DFT results

MN15 gives Te₂Se (R3m, #160) (+2.4% biaxial (0001) strain at constant perpendicular cell length) a theoretical smallest direct gap of 1.882 eV.

optB88-vdW predicts that Ti2Ru3Sb2 (R3m) has a theoretical smallest direct gap of 0.915 eV.

LDA gives ordered Mg₀.₇₅Zn₀.₂₅O (Cmmm, #65) a theoretical smallest direct gap of 3.446 eV.

GLLB-SC predicts that wurtzite AlN (P63mc) (-1% uniaxial strain along [0001]) has a theoretical smallest direct gap of 6.523 eV. Experimentally, unstrained AlN (adamantine, P63mc) has a band gap of 6.2 eV (300 K).